DFT results

ordered Zr$_{0.25}$Ti$_{0.75}$WSi$_{2}$ in No. 6, uniaxial strain ε = -1.5% along [100] by r2SCAN => computed band gap E$_{g}$ 0.00 eV
BiInNiZn in No. 156 by LDA => computed band gap E$_{g}$ 0.00 eV
GeNi$_{3}$RuSi$_{3}$ in No. 6 by PW91 => computed band gap E$_{g}$ 0.00 eV
LaYO3 in P3m1 by GW (G₀W₀@PBEsol) => computed band gap E$_{g}$ 5.79 eV
zincblende cadmium selenide in No. 216, (111) plane strained biaxially by +1.5%, remaining dimensions unchanged by GW (G₀W₀@PBE) => computed band gap E$_{g}$ 1.14 eV; vs measured: unstrained CdSe (sphalerite, F-43m): band gap = 1.7 eV (300 K, direct)
ordered Ta$_{0.25}$Nb$_{0.75}$N in No. 25 by r2SCAN => computed band gap E$_{g}$ 0.59 eV
AuSbSeTe in No. 160 by revPBE => computed band gap E$_{g}$ 0.00 eV
CdZn2S2Se in P3m1, on the lattice of MgZn2S2Se by HSE06@PBE => computed band gap E$_{g}$ 2.48 eV